At the PBE+D3(BJ) level, substitutional phosphorus on the sulfur site (site 1 of 3) in trigonal TaWS₃Se (space group P3m1) (16.7% P) shows a mean distance from the doped site to its 3 nearest neighbours of 2.295 Å and a change in volume per atom of -2.773 %.
At the PBE+D3(BJ) level, substitutional phosphorus on the sulfur site (site 1 of 3) in trigonal Zr₂S₃Te (space group P3m1) (under +3% of biaxial strain in the (0001) plane (on the ordered crystal's own axes), 16.7% P) shows a mean distance from the doped site to its 3 nearest neighbours of 2.569 Å and a change in volume per atom of -4.087 %.
At the PBEsol level, substitutional zinc on the boron site in rhombohedral KBe₂BO₃F₂ (space group R32) (1 in 4) shows a mean distance from the doped site to its 3 nearest neighbours of 1.830 Å and a change in volume per atom of 2.536 %.
At the PBE level, substitutional chlorine on the boron site in AlB2-type MnB₂ (1 in 16) shows a mean distance from the doped site to its 3 nearest neighbours of 2.323 Å and a change in volume per atom of 11.79 %.
At the r2SCAN level, P substituting for S in CsLi3S2 (space group P-3m1) (1 in 12) shows a mean distance from the doped site to its 3 nearest neighbours of 2.384 Å.
At the rev-vdW-DF2 level, substitutional lithium on the germanium site (next to 3 S) in orthorhombic Ge₂SSe (space group Pmn2₁) (12.5% Li) shows a mean distance from the doped site to its 3 nearest neighbours of 2.681 Å and a change in volume per atom of -4.705 %.
According to r2SCAN+D3(BJ), substitutional iodine on the selenium site (site 2 of 3) in trigonal Pt₂Se₃Te (space group P3m1) (16.7% I) (remark: doubtful) has a mean distance from the doped site to its 3 nearest neighbours of 2.791 Å and a change in volume per atom of 4.561 %.
According to r2SCAN, substitutional zirconium on the hafnium site in Hf₂CSn MAX phase (6.25% Zr) has a mean distance from the doped site to its 3 nearest neighbours of 2.314 Å.
At the PBE+D3(BJ) level, As substituting for S (next to 3 Ta) in TaNbS4 (space group P63/mmc) (12.5% As) shows a mean distance from the doped site to its 3 nearest neighbours of 2.677 Å and a change in volume per atom of 1.597 %.
At the PBE level, substitutional gallium on the silicon site in rhombohedral GeSiC₂ (space group R3m) (1 in 7) (remark: doubtful) shows a mean distance from the doped site to its 3 nearest neighbours of 2.063 Å.
According to PBE, Cl substituting for B (site 3 of 3) in hP12-WB2 (space group P63/mmc) (12.5% Cl) has a mean distance from the doped site to its 3 nearest neighbours of 2.549 Å.
At the PBEsol level, substitutional iodine on the tellurium site in a sheet of WTe₂ (1 in 24) (remark: doubtful) shows a mean distance from the doped site to its 3 nearest neighbours of 2.784 Å.
According to r2SCAN, substitutional oxygen on the nitrogen site (3-fold site) in orthorhombic GaB₂N₃ (space group Imm2) (1 in 15) (remark: doubtful: the result may have an error that comes from the set-up or the analysis) has a mean distance from the doped site to its 3 nearest neighbours of 1.683 Å.